| compound | system | functional | remark | result |
|---|---|---|---|---|
| non-crystalline In–Ga–Zn oxide with [In]:[Ga]:[Zn] = 5:1:3 | In atom (bonded to 5 O; 2.90 Å from the defect) at interstitial H (charge +1; as a hydroxyl; nearest metals Zn at 2.2 Å, Ga at 2.4 Å, In at 2.5 Å, In at 2.8 Å and In at 2.9 Å) | DFT-r2SCAN | such values missed their lab check, which had only other elements; a learned potential made the glass | C_Q(¹¹⁵In) 205 MHz; quadrupole asymmetry parameter η 0.50 |
| amorphous In-Zn-O with In:Zn = 1:1 | In atom (bonded to 6 O; 2.76 Å from the defect) at interstitial H (charge -1; as H on metal; nearest metals Zn at 1.7 Å, In at 1.8 Å, Zn at 2.5 Å, In at 2.8 Å and Zn at 3.3 Å) | DFT-r2SCAN | such values missed their lab check, which had only other elements; a learned potential made the glass; usually not the lowest form at this charge | C_Q(¹¹⁵In) 160 MHz; quadrupole asymmetry parameter η 0.55 |
| amorphous InGaZnO4 with a low mass density of 5.53 g cm⁻³ | In atom (bonded to 5 O; 3.84 Å from the defect) at interstitial H (charge -1; as a hydroxyl; nearest metals Zn at 2.4 Å, Zn at 2.5 Å, Zn at 2.6 Å, In at 3.3 Å and Ga at 3.4 Å) | HSE06 on r2SCAN geometries | such values missed their lab check, which had only other elements; a learned potential made the glass; it may ionize in a larger cell; metals trap two of the electrons, and in HSE06 such forms are almost never as stable as charge +1; includes a lasting rearrangement of the glass | C_Q(¹¹⁵In) 287 MHz |
| non-crystalline In–Ga–Zn oxide with [In]:[Ga]:[Zn] = 3:1:2 | In atom (bonded to 5 O; to 4 O without the defect; 3.71 Å from the defect) at an O vacancy holding one H (charge +1; as H on metal; the missing O was bonded to 3 In; nearest metals In at 2.0 Å, In at 2.3 Å, In at 2.5 Å, Zn at 3.6 Å and In at 3.7 Å) | DFT-r2SCAN | such values missed their lab check, which had only other elements; a learned potential made the glass; the sign means little, as η is near 1 | C_Q(¹¹⁵In) 112 MHz; quadrupole asymmetry parameter η 0.91 |